Calculated properties

| Crystal | Symmetry | Functional | Theoretical least direct gap [eV] | Theoretical band gap with spin-orbit coupling [eV] |
|---|---|---|---|---|
| Ag2MgSnS4 | P-42m, tetragonal | HSE06 | 1.59 | 1.58 |